According to PBEsol ΔSCF on r2SCAN+rVV10 geometries, a surface Ru atom (bonded to 9 Ru, and to O of the adsorbate; level with the adsorbate-free surface's top heavy atom) beside intact adsorbed tBuCOOH on adsorbate-free Ru(0001) (surface coverage 0.99 nm⁻²) (remark: its lab check passed, but had no case like this) has a core-level Ru 3d5/2 binding energy (from the Fermi level, calibrated to one measured line) of 279.90 eV and a core-level Ru 3d5/2 binding-energy shift (relative to the substrate's own line) of -0.09 eV. At the PBEsol ΔSCF on r2SCAN+rVV10 geometries level, a surface Ru atom (bonded to 6 Al and 4 Ru, and to C and O of the adsorbate; 0.1 Å above the adsorbate-free surface's top heavy atom) beside intact adsorbed HCOOH on bare RuAl(110) surface (surface coverage 1.00 nm⁻²) (remark: its lab check passed, but had no case like this; its calibration, in a metal, may not carry over; at best metastable, as a reacted form is lower) shows a core-level Ru 3d5/2 binding energy (from the Fermi level, calibrated to one measured line) of 279.16 eV.